amorphous SiOCN with 11% H (modelled as Si40O40N18C10H14), reaction Si-N + HF → Si-F + H-N of one molecule with one Si-N bond, at one 1.75 Å bond picked for a low product, with the attacked Si bonded to 2 O and 2 N, and the leaving N to 3 Si at angles of 125° and 126° to the bond by PBE0-D3(BJ) on r²SCAN+rVV10 geometries (remark: barely checked against measurements; the glass is a bond-switching model; probably about 0.2 eV too low, to judge by coupled cluster on molecules) -> transition-state energy relative to the gas-phase molecule and pristine glass 0.56 eV, activation barrier ΔE‡ referenced to the molecule's most stable precursor state at the bond 0.97 eV
amorphous TiO2 surface bearing 4.1 OH groups per nm², reaction MoCl5 → MoCl4* + Cl* (with one of the surface's O pulled off it and onto the Mo), 1.46 nm² cell by rev-vdW-DF2//r²SCAN+rVV10 (remark: r2SCAN+rVV10 missed its lab check on barriers; a higher saddle may lie on the way; one patch of a glass that a learned potential made; other bonds change too) -> transition-state energy relative to the separated reactants -1.11 eV
clean Mo(110), reaction Mo(CO)6 → Mo(CO)5* + CO* at a full inhibitor layer of pivalic acid (bound by tBuCOOH → C5H9O* + O* + ½ H2; 2.6 per nm²), less one molecule per cell,, 1.54 nm² cell by rev-vdW-DF2//r²SCAN+rVV10 (remark: not checked against measurements) -> transition-state energy relative to the separated reactants -2.53 eV, change in transition-state energy on inhibition, inhibited minus uninhibited, most favourable site on each surface 2.09 eV, ΔEr for forming the adsorbed products from the non-interacting reactants -3.42 eV
bare (100) face of TiN, reaction MoF6 → MoF6* (between the inhibitors) at a full inhibitor layer of ethanol (bound by EtOH → C2H5O* + ½ H2; 6.7 per nm²), 1.78 nm² cell by optB88-vdW//r²SCAN+rVV10 (remark: not checked against measurements; the top may be a constrained point on the way into the layer) -> transition-state energy relative to the separated reactants -0.36 eV
amorphous Si3N4 with surface densities of 4.3 NH2 and 4.3 NH per nm², reaction WF6 → WF5* + F* at a full inhibitor layer of acetic acid (bound by AcOH + NH2* → C2H3O2* + NH3; 4.3 per nm²), 1.16 nm² cell by optB88-vdW//r²SCAN+rVV10 (remark: not checked against measurements; its edge-sharing tetrahedra may be unusually reactive; one patch of a glass that a learned potential made; the slab has a lower form) -> transition-state energy relative to the separated reactants -0.23 eV, surface reaction barrier starting from the adsorbed state 0.34 eV, change in transition-state energy on inhibition, inhibited minus uninhibited, most favourable site on each surface 0.24 eV, ΔEr for forming the adsorbed products from the non-interacting reactants -0.89 eV
bare Ru(0001), reaction HfCpCl3 → Hf(C5H5)Cl2* + Cl* (HfCpCl3 = trichloro(cyclopentadienyl)hafnium) at a full inhibitor layer of acetylacetone (enol) (bound by Hacac → C5H7O2* + ½ H2; 2.5 per nm²), less one molecule per cell,, 1.57 nm² cell by optB88-vdW//r²SCAN+rVV10 (remark: not checked against measurements; an unconfirmed saddle; the inhibitors move aside, over an unknown barrier) -> transition-state energy relative to the separated reactants -0.96 eV, surface reaction barrier starting from the adsorbed state 0.28 eV, change in transition-state energy on inhibition, inhibited minus uninhibited, most favourable site on each surface 1.33 eV
clean Cu(111), reaction [C5H7O2]* + HfCp2Cl2 → Cl* + [C5H7O2]Hf(C5H5)2Cl* (HfCp2Cl2 = dichlorobis(cyclopentadienyl)hafnium) at a full inhibitor layer of acetylacetone (enol) (bound by Hacac → C5H7O2* + ½ H2; 2.7 per nm²), 1.48 nm² cell by optB88-vdW//r²SCAN+rVV10 (remark: not checked against measurements; a higher saddle may lie on the way; an unconfirmed saddle) -> transition-state energy relative to the separated reactants -0.12 eV, surface reaction barrier starting from the adsorbed state 0.91 eV
clean W(110), reaction MoCp2H2 → C10H11Mo* + H* (by C-H scission; MoCp2H2 = bis(cyclopentadienyl)dihydridomolybdenum) at a full inhibitor layer of acetic acid (bound by AcOH → C2H3O2* + ½ H2; 7.4 per nm²), 1.48 nm² cell by rev-vdW-DF2//r²SCAN+rVV10 (remark: not checked against measurements; from a constrained structure, not a true saddle) -> transition-state energy relative to the separated reactants 7.76 eV, surface reaction barrier starting from the adsorbed state 8.20 eV
amorphous RuO2 film on Ru(0001) bearing 3.8 OH/nm² (model of the native oxide on Ru), reaction Ru(tmm)(CO)3 → Ru(tmm)(CO)2* + CO (Ru(tmm)(CO)3 = tricarbonyl(trimethylenemethane)ruthenium) at a full inhibitor layer of bis(dimethylamino)dimethylsilane (bound by SiMe2(NMe2)2 + H* → SiC4H12N* + C2H7N; 1.9 per nm²), 1.57 nm² cell by rev-vdW-DF2//r²SCAN+rVV10 (remark: not checked against measurements; a spectator ligand has slipped on or left its metal; from a constrained structure, not a true saddle; its electronic state is in doubt; one patch of a glass that a learned potential made; the constraint may raise the top; the true top may be higher) -> transition-state energy relative to the separated reactants 2.50 eV, surface reaction barrier starting from the adsorbed state 2.97 eV, change in transition-state energy on inhibition, inhibited minus uninhibited, most favourable site on each surface 1.92 eV
Al2O3 (amorphous), reaction Al-O + HF → Al-F + H-O of one molecule with one Al-O bond, at one 1.85 Å bond picked for a low transition state, with the attacked Al bonded to 5 O, and the leaving O to 3 Al at angles of 92° and 145° to the bond by PBE0-D3(BJ) on r²SCAN+rVV10 geometries (remark: barely checked against measurements; a learned potential made the glass; probably about 0.2 eV too low, to judge by coupled cluster on molecules; the search is unsure in glasses with a metal; the attacked bond doesn't fully break) -> transition-state energy relative to the gas-phase molecule and pristine glass -0.34 eV, activation barrier ΔE‡ referenced to the molecule's most stable precursor state at the bond 0.06 eV
amorphous SiO2 surface bearing 4.1 OH groups per nm², reaction [C2H3O2]* + Ru(EtCp)2 → EtCp* + [C2H3O2]Ru(EtCp) (Ru(EtCp)2 = bis(ethylcyclopentadienyl)ruthenium) at a full inhibitor layer of acetic acid (bound by AcOH + OH* → C2H3O2* + H2O; 3.4 per nm²), 1.45 nm² cell by r²SCAN+rVV10 (remark: not checked against measurements; from a constrained structure, not a true saddle; one patch of a glass that a learned potential made; the slab has a lower form) -> transition-state energy relative to the separated reactants 2.32 eV, surface reaction barrier starting from the adsorbed state 3.13 eV
a-SiBCN (8 at.% H, Si28B24N54C8H10 supercell), reaction B-C + H2 → B-H + H-C of one molecule with one B-C bond, at one 1.55 Å bond picked as typical, with the attacked B bonded to 2 N and 1 C, and the leaving C to 2 B and 2 Si at angles of 99°, 111° and 118° to the bond by r²SCAN+rVV10 (remark: barely checked against measurements; the glass is a bond-switching model; other bonds change too; this glass's gap and easiest reactions may be those of defects; probably about 0.2 eV too low, to judge by coupled cluster on molecules) -> transition-state energy relative to the gas-phase molecule and pristine glass 2.06 eV, activation barrier ΔE‡ referenced to the molecule's most stable precursor state at the bond 2.18 eV
amorphous HfO2 surface bearing 6.7 OH groups per nm², reaction Hf(NMe2)4 → HfC8H24N4(H)* (in which the surface's O-H bond parts, with what it took from the surface in brackets; Hf(NMe2)4 = tetrakis(dimethylamido)hafnium) at a full inhibitor layer of butylphosphonic acid (bound by BuPO3H2 + OH* → PC4H10O3* + H2O; 3.3 per nm²), less one molecule per cell,, 1.19 nm² cell by r²SCAN+rVV10 (remark: not checked against measurements; from a constrained structure, not a true saddle; one patch of a glass that a learned potential made) -> transition-state energy relative to the separated reactants -1.09 eV, change in transition-state energy on inhibition, inhibited minus uninhibited, most favourable site on each surface 1.37 eV
Si44O66 model of amorphous SiOₓ with x = 1.5, reaction Si-O + H2O → Si-OH + H-O of one molecule with one Si-O bond, at one 1.64 Å bond picked as typical, with the attacked Si bonded to 4 O, and the leaving O to 2 Si at an angle of 124° to the bond by PBE0-D3(BJ) on r²SCAN+rVV10 geometries (remark: barely checked against measurements; the glass is a bond-switching model; probably about 0.2 eV too low, to judge by coupled cluster on molecules; the highest of 2 saddles; a higher saddle may lie on the way) -> transition-state energy relative to the gas-phase molecule and pristine glass 1.56 eV, activation barrier ΔE‡ referenced to the molecule's most stable precursor state at the bond 2.13 eV
amorphous Ta2O5 surface bearing 4.7 OH groups per nm², reaction [C5H13O2Si]* + Ru(tmm)(CO)3 → [C5H13O2Si]Ru(tmm)(CO)2* + CO (Ru(tmm)(CO)3 = tricarbonyl(trimethylenemethane)ruthenium) at a full inhibitor layer of trimethoxy(propyl)silane (bound by Si(nPr)(OMe)3 + H* → SiC5H13O2* + CH4O; 1.6 per nm²), 1.27 nm² cell by optB88-vdW//r²SCAN+rVV10 (remark: not checked against measurements; an unconfirmed saddle; one patch of a glass that a learned potential made; the slab has a lower form) -> transition-state energy relative to the separated reactants 0.99 eV, surface reaction barrier starting from the adsorbed state 1.88 eV
Cu2O(100) with 5.6 bridging OH per nm² (a model of copper's native oxide), reaction Ru(EtCp)2 → C14H17Ru* + H* (by C-H scission, and then H2O leaves to the gas; Ru(EtCp)2 = bis(ethylcyclopentadienyl)ruthenium) at a full inhibitor layer of bis(dimethylamino)dimethylsilane (bound by SiMe2(NMe2)2 + H* → SiC4H12N* + C2H7N; 1.4 per nm²), 1.43 nm² cell by optB88-vdW//r²SCAN+rVV10 (remark: not checked against measurements) -> transition-state energy relative to the separated reactants 0.62 eV, surface reaction barrier starting from the adsorbed state 1.63 eV, change in transition-state energy on inhibition, inhibited minus uninhibited, most favourable site on each surface 0.13 eV, ΔEr for forming the adsorbed products from the non-interacting reactants 0.31 eV, reaction energy between isolated reactants and isolated products 1.02 eV